formula & space group & system & theory & remark & result \\
\hline
Ba2ZrPbO6 & Fm-3m & - & r²SCAN & - & ⟨ε$_∞$⟩ 4.730; n$_∞$ (orientational average) 2.175; refractive index difference n$_e$ − n$_o$ 0.000 \\
HfZr$_2$C$_3$ & P3m1, No. 156 & - & r²SCAN & - & mean atomic volume 16.3 A^3/atom \\
Hf$_2$CdN & Cmcm, No. 63 & - & PET-OMat-S (machine-learned potential) & - & B$_0$ 128 GPa \\
PbAsO$_2$I & Cmcm, No. 63 & - & r²SCAN & doubtful & direction-averaged hole mass m$_h$ (harmonic mean) 0.721 m_0 \\
K$_2$SrGeCl$_6$ & R3, No. 146 & - & BLYP & doubtful & electron effective mass 1.00 m_0 \\
Gd$_3$NiAg$_2$ & P4/mmm, No. 123 & - & r²SCAN & - & mean density of states in a window of roughly ±0.2 eV centred on E$_F$ 0.819 states/eV per atom; spin polarisation in the vicinity of the Fermi level 7.58 %; modulus of rigidity (Hill average) 23.30 GPa; Hill-averaged Young's modulus 63.07 GPa; elastic stiffness coefficient c$_{11}$ 101.8 GPa; elastic stiffness coefficient c$_{12}$ 53.58 GPa \\
V5Ni & P2/m & +1% biaxial strain in the (001) plane & GGA-PBEsol & doubtful: it relaxed to a cell whose proportions differ from the given one's by over 8% & mean density of states in a window of roughly ±0.2 eV centred on E$_F$ 1.228 states/eV per atom; strain energy E$_s$ 2.157 meV per atom; mean in-plane stress σ$_∥$ (positive = tensile) 2.613 GPa \\
Mo$_2$BP & P6$_3$/mmc, No. 194 & in the Ta$_2$BP lattice & revTPSS & - & mean density of states in a window of roughly ±0.2 eV centred on E$_F$ 0.684 states/eV per atom \\
Zr$_2$GaSb$_3$ & P-4m2, No. 115 & +3.6% shear deformation between [100] and [001] & rVV10 & - & computed band gap 0.00 eV \\
AgAuAl2S4 & I-4 & - & HSE & doubtful: the cell and its end members may not have kept one structure & mixing energy relative to AgAlS$_2$ and AuAlS$_2$ in the I-42d structure -0.393 meV per atom \\
AuLaO$_2$ & P2$_1$/m, No. 11 & - & GGA-PBEsol & - & highest zone-center phonon frequency of the computed cell 639.0 cm-1 \\
ScZrNi$_2$ & Amm2, No. 38 & - & SevenNet-l3i5 (machine-learned potential) & without LO-TO splitting & highest Γ-point phonon frequency 208 cm-1 \\